Computed values

* Zn2SnSiP4 (#82), Gd atom occupying a Zn lattice site, site 2c at 0 0.5 0.25: r2SCAN with HSE06 band edges zero-phonon line energy E_ZPL for capture of a hole by the defect with charge 0 1.73 eV, structural relaxation energy after a defect of charge 0 captures a hole 0.08 eV, luminescence band maximum for radiative capture of a hole by the defect with charge 0 1.65 eV, 300 K emission peak width (FWHM) for capture of a VBM hole by the 0 charge state 0.15 eV
* fergusonite YNbO4 (#15), interstitial Nb: r2SCAN with HSE06 band edges ZPL (e⁻ capture at q = +5) 2.63 eV, relaxation energy for electron capture in charge state +5 0.76 eV, average phonon energy ⟨ħω⟩ for electron trapping at a defect of charge +5 61 meV, S (Huang–Rhys, lower bound) for e⁻ capture at q = +5 12.4, classical barrier height Eb for radiationless electron capture at defect charge +5 1.15 eV, peak emission energy Eem for electron capture at charge +5 (if radiative) 1.87 eV
* AgNb(PO4)2 (C2/m), W on Nb's site: r2SCAN with HSE06 band edges zero-phonon line energy E_ZPL for capture of a hole by the defect with charge 0 1.90 eV, structural relaxation energy after a defect of charge 0 captures a hole 0.80 eV, luminescence band maximum for radiative capture of a hole by the defect with charge 0 1.10 eV
* In8As7P (#216), In vacancy, site 16e at 0.13 0.13 0.13: r2SCAN+rVV10 with HSE06 band edges zero-phonon line energy E_ZPL for capture of a hole by the defect with charge +2 0.28 eV, structural relaxation energy after a defect of charge +2 captures a hole 0.46 eV, average vibrational quantum for hole capture by a center of charge +2 11 meV, lower bound on the Huang–Rhys factor S for hole capture in charge state +2 42.2, classical barrier ΔEb for non-radiative hole capture in the +2 charge state 0.02 eV
* kermesite (Sb2OS2), Sn atom occupying a Sb lattice site, site 2i at 0.33 0.85 0.59: r2SCAN+rVV10 with HSE06 band edges (remark: further charges may be stable) ZPL (e⁻ capture at q = 0) 1.22 eV, relaxation energy for electron capture in charge state 0 0.59 eV, average phonon energy ⟨ħω⟩ for electron trapping at a defect of charge 0 28 meV, S (Huang–Rhys, lower bound) for e⁻ capture at q = 0 21.5, classical barrier height Eb for radiationless electron capture at defect charge 0 0.16 eV, peak emission energy Eem for electron capture at charge 0 (if radiative) 0.62 eV
* Ba5Pt2O9 (#150), Cl atom occupying an O lattice site, site 6g at 0.18 0.49 0.03: r2SCAN with HSE06 band edges ZPL (e⁻ capture at q = 0) 1.85 eV
* alpha-V2O5, F atom occupying an O lattice site, site 4e at 0.25 0.1 0.49: DD-RSH-CAM (remark: further charges may be stable) ZPL (e⁻ capture at q = +1) 2.67 eV, S (Huang–Rhys, lower bound) for e⁻ capture at q = +1 11.6, classical barrier height Eb for radiationless electron capture at defect charge +1 0.47 eV, peak emission energy Eem for electron capture at charge +1 (if radiative) 1.49 eV
* Sr2InTaO6 (P21/c), In vacancy: r2SCAN with HSE06 band edges ZPL (e⁻ capture at q = -2) 4.38 eV, relaxation energy for electron capture in charge state -2 1.45 eV, average phonon energy ⟨ħω⟩ for electron trapping at a defect of charge -2 49 meV, S (Huang–Rhys, lower bound) for e⁻ capture at q = -2 29.4, classical barrier height Eb for radiationless electron capture at defect charge -2 1.47 eV, peak emission energy Eem for electron capture at charge -2 (if radiative) 2.93 eV
* SrSc2(SeO3)4 (#2), Sc-on-Sr antisite defect: r2SCAN with HSE06 band edges ZPL (e⁻ capture at q = 0) 2.82 eV, relaxation energy for electron capture in charge state 0 1.25 eV, average phonon energy ⟨ħω⟩ for electron trapping at a defect of charge 0 59 meV, classical barrier height Eb for radiationless electron capture at defect charge 0 0.49 eV, peak emission energy Eem for electron capture at charge 0 (if radiative) 1.57 eV, FWHM at 300 K of the luminescence from electron capture by a centre of charge 0 0.71 eV
* C3H3InO6 (#173), Cl atom occupying an O lattice site, site 6c at 0.02 0.58 0.76: r2SCAN+rVV10 with HSE06 band edges (remark: further charges may be stable) zero-phonon line energy E_ZPL for capture of a hole by the defect with charge -1 3.77 eV, structural relaxation energy after a defect of charge -1 captures a hole 1.38 eV, average vibrational quantum for hole capture by a center of charge -1 84 meV, luminescence band maximum for radiative capture of a hole by the defect with charge -1 2.39 eV, 300 K emission peak width (FWHM) for capture of a VBM hole by the -1 charge state 0.83 eV